DFT results

## gaseous YCp2(iBu)
PBE0-D3(BJ) results
shortest Y-C bond length (center to ligand): 2.367 Å
r$_{max}$(Y–C), central atom to ligand: 2.636 Å
intrinsic atomic orbital charge on the central Y: 1.20 e
Bader charge of the central Y atom: 1.92 e

## gaseous YCp⁻, doublet, anion of: (cyclopentadienyl)yttrium
ωB97X-D3(BJ) results
shortest distance from the central yttrium atom to a ligand carbon atom: 2.562 Å
largest Y–C separation between centre and ligand: 2.677 Å

## gaseous Y(allyl)3
PBE0-D3(BJ) results
shortest Y-C bond length (center to ligand): 2.495 Å
r$_{max}$(Y–C), central atom to ligand: 2.597 Å
intrinsic atomic orbital charge on the central Y: 1.27 e
Bader charge of the central Y atom: 1.93 e

## gaseous YEtCl2⁻, doublet, rearranged, anion of: dichloro(ethyl)yttrium
ωB97X-D3(BJ) results
minimum interatomic separation between Y and C: 2.357 Å
minimum interatomic separation between Y and Cl: 2.519 Å

## gaseous YCp3(PH3)
PBE0-D3(BJ) results
shortest Y-C bond length (center to ligand): 2.673 Å
r$_{max}$(Y–C), central atom to ligand: 2.728 Å
Y-P internuclear separation (center-ligand): 2.865 Å
intrinsic atomic orbital charge on the central Y: 1.06 e
Bader charge of the central Y atom: 1.91 e

## gaseous YCp2, name: bis(cyclopentadienyl)yttrium
ωB97X-D3(BJ) results
shortest distance from the central yttrium atom to a ligand carbon atom: 2.606 Å
largest Y–C separation between centre and ligand: 2.619 Å
∠(Cp_cent–Y–Cp_cent): 136 °

## gaseous YCp2Cl
PBE0-D3(BJ) results
shortest Y-C bond length (center to ligand): 2.610 Å
r$_{max}$(Y–C), central atom to ligand: 2.623 Å
Y-Cl internuclear separation (center-ligand): 2.498 Å
intrinsic atomic orbital charge on the central Y: 1.25 e
Bader charge of the central Y atom: 1.99 e

## gaseous YCp2(OSiMe3)
PBE0-D3(BJ) results
shortest Y-C bond length (center to ligand): 2.632 Å
r$_{max}$(Y–C), central atom to ligand: 2.649 Å
Y-O internuclear separation (center-ligand): 2.046 Å
intrinsic atomic orbital charge on the central Y: 1.33 e
Bader charge of the central Y atom: 2.05 e

## gaseous Y(EtCp)2, name: bis(ethylcyclopentadienyl)yttrium
ωB97X-D3(BJ) results
shortest distance from the central yttrium atom to a ligand carbon atom: 2.604 Å
largest Y–C separation between centre and ligand: 2.621 Å
EtCp-Y-EtCp angle: 138 degrees